{"formula": "second TS in the aqueous Ga-As bond-breaking reaction between HBr and the GaCl2(H2O)-AsH2 cluster model of GaAs", "case": "3 further explicit waters, etchant at 1 mol/L, its parts already together, a path on which the metal first binds the new group; at this point: Ga-Br forms", "xc": "B3LYP-D4/C-PCM", "Ga–As(leaving group) distance [Å]": 2.528, "abs(ν_imag) [cm⁻¹]": 38, "Ga···Br distance for the bond being formed [Å]": 2.689, "attack angle relative to the bond to the leaving group [deg]": 83}
{"formula": "c-boron phosphide", "case": "In_B defect, uncharged defects at 1E20/cm3, 300 K, relaxation-time approx.", "xc": "HSE06 (partly with r2SCAN force constants) + T-matrix and Boltzmann transport", "remark": "the same calculation in r2SCAN missed its lab check; from a small supercell, whose images affect the defect strongly", "frequency below which phonons carry 50% of the heat [THz]": 5.8, "phonon mean free path (MFP) at which cumulative κ reaches 50% of the total [nm]": 100}
{"formula": "Si2N2O", "sg": "Cmc21", "case": "N on O's site next to O on N's site, charge 0, C1 symmetry, atom: the defect's N, with 2 Si as neighbours", "xc": "r2SCAN meta-GGA", "highest local vibrational mode (LVM) frequency with only this atom allowed to move [cm⁻¹]": 1216, "single-atom vibrational frequency along the axis of intermediate stiffness with all other atoms frozen [cm⁻¹]": 444, "lowest vibrational wavenumber from the single-atom partial Hessian (all other atoms frozen) [cm⁻¹]": 304}
{"formula": "GaAl7N8", "sg": "Cm", "case": "interstitial Fe, an ordered alloy", "xc": "DD-RSH-CAM", "remark": "a lower state may be missing; less sure for a partly filled d or f shell; this method missed its lab check", "(3+/2+) defect level above the top of the valence band [eV]": 0.99, "(3+/2+) defect level below the bottom of the conduction band [eV]": 5.00, "(2+/+) defect level above the top of the valence band [eV]": 3.02, "(2+/+) defect level below the bottom of the conduction band [eV]": 2.96, "(+/0) defect level above the top of the valence band [eV]": 5.32, "donor ionization energy (+/0) [eV]": 0.67}
{"formula": "layered h-Al0.67Sc0.33N (constrained flat) doped with 2.08 cat.% Ti and with C on 2.08% of the anion sites", "case": "zero external stress, random alloy modelled by one Al31Sc16TiCN47 SQS", "xc": "HSE06 on r2SCAN+rVV10 geometries", "remark": "this method missed its lab check", "calculated bandgap energy (counting any defect levels) [eV]": 2.35}
{"formula": "Cr adatom on a freestanding 2H-MoSe2 monolayer", "xc": "r2SCAN+rVV10", "remark": "such values missed their lab check", "(+/0) defect level above the top of the valence band [eV]": 0.88, "donor ionization energy (+/0) [eV]": 0.69, "(+1/0) charge transition level relative to the vacuum level [eV]": -4.70}
{"formula": "amorphous mixed oxide of indium, gallium and zinc in the atomic proportions 1:3:6", "case": "O atom (bonded to 4 Zn; 2.87 Å from the defect) at an O vacancy (charge 0; the missing O was bonded to 4 Zn; nearest metals Zn at 1.6 Å, Zn at 1.7 Å, Zn at 1.8 Å, Zn at 1.9 Å and Zn at 2.7 Å)", "xc": "r2SCAN meta-GGA", "remark": "not checked against measurements; a learned potential made the glass; with the core hole its sign may differ", "initial-state O 1s core-level binding energy shift relative to the O average in the defect-free film [eV]": -0.14, "O 1s binding energy shift in the initial-state approximation, relative to the same atom without the defect [eV]": 0.04}
{"formula": "pre-reaction complex of the gas-phase ligand exchange ScBr3 + Al(CH3)3 → Sc(CH3)Br2 + Al(CH3)2Br", "case": "multiplicity = 1", "xc": "r2SCAN-D4//ωB97X-D3(BJ)", "remark": "not checked against measurements", "H_rel (298 K, separated reactants as zero) [kJ/mol]": -84.0}
{"formula": "F⁻-assisted hydrolysis of the Si–N bond in the silicon nitride cluster model Si(NH2)3-NHSiH3 in aqueous solution", "case": "3 additional explicit H₂O, etchant at 1 mol L⁻¹, associative reaction path", "xc": "LC-ωPBE-D3(BJ)/SMD//B3LYP-D4", "remark": "this method missed its lab check", "Gibbs energy ΔG of the post-reactive complex relative to the reactants at infinite separation (25 °C) [kJ/mol]": -12.5}
{"formula": "the reaction CH3* → CH2* + H* on N-terminated ε-TaN(10-11)", "xc": "harmonic transition-state theory on r2SCAN+rVV10//rev-vdW-DF2", "remark": "the same calculation in rev-vdW-DF2 missed its lab check on barriers", "log10 of the forward rate constant in s⁻¹ at 200 °C": 7.0, "log10 of the forward rate constant in s⁻¹ at 300 °C": 7.9, "log10 of the forward rate constant in s⁻¹ at 400 °C": 8.5, "base-10 logarithm of the per-site reverse rate constant in s⁻¹ at 300 °C and unit coverages": 2.3}
{"formula": "AlHCl on W(110)", "xc": "r2SCAN+rVV10//rev-vdW-DF2", "remark": "the same calculation in rev-vdW-DF2 missed its lab check", "formation energy with respect to solid Al and gas-phase HCl [eV]": -3.30}
{"formula": "V_O with H and F added, near the amorphous HfO2/amorphous InGaZn4O7 interface", "case": "at a depth of 0.6 Å in amorphous InGaZn4O7 from interface 1", "xc": "HISS", "remark": "one site in one model; a nearby site is lower; a lower state of another sort isn't counted; includes a wider rearrangement of the stack; a lower structure may be missing; not checked against measurements", "passivation reaction energy (exothermic negative), chemical potentials from H2 and F2 molecules, Fermi level at midgap of amorphous InGaZn4O7 [eV]": -5.13, "passivation reaction energy (negative if exothermic) from HF (Fermi level at mid-gap of amorphous InGaZn4O7) [eV]": -2.09}